Computed values

LAK with a full core hole on r2SCAN geometries gives an O atom (neighbours Ga at 1.86 Å (which has 4 O), Ga at 2.04 Å (5 O), In at 2.15 Å (6 O)) in amorphous InGaZnO4 (undefected host, quenched structure no. 3, broadening width 1 eV, energies corrected to reproduce the experimental peak in ZnO) (remark: such values missed their lab check; a learned potential made the glass) a X-ray absorption onset E_onset at the O K edge (0.25 Mb criterion) of 531.38 eV, an E_centroid (O K-edge XAS, 528–548 eV) of 538.40 eV, a position of the 1st of 2 absorption peaks at the O K edge of 534.3 eV and an O K-edge absorption peak energy (2nd of 2 peaks) of 539.4 eV.